compound  case  functional  remark  result
PtSe$_{2}$ on HfS$_{2}$ (antiparallel heterobilayer, AbC AcB → AbC BaC sliding)  sites labeled bottom to top, uppercase for anions and lowercase for cations, strained to the same lattice parameter  optB86b-vdW  not checked against measurements; sensitive to the choice of valence shells  interlayer binding energy (in AbC AcB stacking) 21.36 meV/Å²; sliding barrier (out of AbC AcB stacking) 21.94 meV per unit cell; sliding barrier per area (out of AbC AcB stacking) 1.892 meV/Å²; sliding barrier (out of AbC BaC stacking) 6.77 meV per unit cell; peak interlayer shear stress (out of AbC AcB stacking) 380 MPa
5-layer stack of BN in Ab Ba Ac Cb Bc stacking  site letters run upward through the stack, cations lowercase and anions uppercase  LDA  not checked against measurements; the LDA lacks long-range dispersion  binding energy per interface between layers 10.14 meV/Å^2
3-layer stack of α-In2Se3 (fourfold side down) in AbBcA CbBaC AbBcA stacking  site letters run upward through the stack, cations lowercase and anions uppercase  optB86b-vdW  not checked against measurements; rough, as the gap is nearly or fully closed  binding energy per interface between layers 20.61 meV/Å^2; out-of-plane potential difference (top minus bottom, in vacuum) -2359.4 mV; out-of-plane polarization P_2D (positive upward) -20.891 pC/m
a bilayer of WSSe (S-W-Se from the bottom) on WSSe (Se-W-S from the bottom) sliding from AbA BaB to AbA CbC stacking  sites lettered from the bottom, anions in capitals  rev-vdW-DF2  not checked against measurements; sensitive to the choice of valence shells  interlayer adhesion energy in AbA BaB stacking 22.30 meV/Å^2; barrier to in-plane interlayer translation out of AbA BaB stacking 20.60 meV per unit cell; energy barrier per unit area for sliding out of AbA BaB stacking 2.275 meV/Å^2; interlayer sliding barrier starting from AbA CbC stacking 8.20 meV per unit cell; interlayer τ$_{max}$ (sliding from AbA BaB) 522 MPa
AbA BcB AbA BcB AbA BcB polytype of 6-layer MoSe$_{2}$  site letters run upward through the stack, cations lowercase and anions uppercase  LDA  not checked against measurements; the LDA lacks long-range dispersion  binding energy per interface between layers 12.82 meV/Å^2
an antiparallel bilayer of PtS2 sliding from AbC AcB to AbC BaC stacking  at +4% biaxial strain, sites lettered from the bottom, anions in capitals  rev-vdW-DF2  not checked against measurements; sensitive to the choice of valence shells  interlayer binding energy 21.71 meV/Å^2; sliding energy barrier 29.14 meV per unit cell; interlayer slip barrier per unit interface area 2.473 meV/Å^2; τ$_{max}$ for interlayer sliding 587 MPa
single BN sheet on a polar monolayer Al$_{2}$Se$_{3}$ substrate of the α-In$_{2}$Se$_{3}$ structure type  √7×√7 on √3×√3 cells, rotated by 11°, the polar layer strained to fit, the polar layer's dipole away from BN, which lies on its sixfold side  optB86b-vdW  not checked against measurements  interlayer binding energy 18.42 meV/Å^2; interlayer separation measured between the facing planes of atoms 3.450 Å; ΔV (vacuum above minus vacuum below) -1.536 V
3-layer-thick H-MoTe$_{2}$ film stacked AbA-BaB-AbA  site letters run upward through the stack, cations lowercase and anions uppercase  LDA  not checked against measurements; the LDA lacks long-range dispersion  binding energy per interface between layers 15.59 meV/Å^2
5-layer stack of WS2 in AbA BaB CbC BaB AbA stacking  site letters run upward through the stack, cations lowercase and anions uppercase  LDA  not checked against measurements; the LDA lacks long-range dispersion  binding energy per interface between layers 12.39 meV/Å^2
SnS$_{2}$ monolayer on a polar single-layer CuInP$_{2}$Se$_{6}$ substrate  cells: √3×√3 on 1×1, rotation: 30°, strained to fit: polar layer, its dipole: toward SnS$_{2}$, its contact side: with Cu  optB86b-vdW  not checked against measurements  interlayer binding energy 21.56 meV/Å^2; interlayer separation measured between the facing planes of atoms 3.060 Å; ΔV (vacuum above minus vacuum below) 0.049 V
stack of α-In2Se3-type Ga2Se3 (fourfold side up), α-In2Se3-type Ga2Se3 (fourfold side down) and α-In2Se3-type Ga2Se3 (fourfold side down) (bottom to top) in AcBbA BaAcB AbBcA stacking  site letters run upward through the stack, cations lowercase and anions uppercase  LDA  not checked against measurements; rough, as the gap is nearly or fully closed; the LDA lacks long-range dispersion  binding energy per interface between layers 9.51 meV/Å^2
parallel bilayer of boron phosphide on MoS2 sliding from AbA Bc to AbA Ca stacking  sites labeled bottom to top, uppercase for anions and lowercase for cations, strained to the same lattice parameter  rev-vdW-DF2  not checked against measurements; sensitive to the choice of valence shells  interlayer binding energy (in AbA Bc stacking) 22.88 meV/Å²
single WSe$_{2}$ sheet on a polar monolayer In$_{2}$S$_{3}$ substrate of the α-In$_{2}$Se$_{3}$ structure type  WSe$_{2}$ (2×2) rotated 30° on the six-coordinate face of the polar monolayer (√3×√3), the latter strained to match and polarized away from the interface  r2SCAN+rVV10  not checked against measurements; rough, as the gap is nearly or fully closed  interlayer binding energy 15.58 meV/Å^2; interlayer separation measured between the facing planes of atoms 3.420 Å; 2D electron density gained by WSe$_{2}$ from the polar layer -6.42 ×10¹² cm⁻²
bilayer of WSSe (Se-W-S from the bottom) on MoSSe (S-Mo-Se from the bottom) sliding from AbA BcB to AbA CaC stacking  sites labeled bottom to top, uppercase for anions and lowercase for cations, strained to the same lattice parameter  optB86b-vdW  not checked against measurements; sensitive to the choice of valence shells  interlayer adhesion energy in AbA CaC stacking 24.61 meV/Å^2; barrier to in-plane interlayer translation out of AbA CaC stacking 14.67 meV per unit cell; energy barrier per unit area for sliding out of AbA CaC stacking 1.625 meV/Å^2; sliding barrier (out of AbA BcB stacking) 13.85 meV per unit cell; interlayer τ$_{max}$ (sliding from AbA CaC) 438 MPa
antiparallel bilayer of GaSe-type AlTe on InSe sliding from AbbA BaaB to AbbA CbbC stacking  sites labeled bottom to top, uppercase for anions and lowercase for cations, strained to the same lattice parameter  rev-vdW-DF2  not checked against measurements; sensitive to the choice of valence shells  interlayer binding energy (in AbbA CbbC stacking) 16.28 meV/Å²; sliding barrier (out of AbbA CbbC stacking) 22.10 meV per unit cell; sliding barrier per area (out of AbbA CbbC stacking) 1.547 meV/Å²; sliding barrier (out of AbbA BaaB stacking) 15.85 meV per unit cell; peak interlayer shear stress (out of AbbA CbbC stacking) 333 MPa
a stack of WS2, MoS2 and WS2 (bottom to top) in AbA BaB AbA stacking  sites lettered from the bottom, anions in capitals, strained to a common lattice  LDA  not checked against measurements; the LDA lacks long-range dispersion  binding energy per interface between layers 12.89 meV/Å^2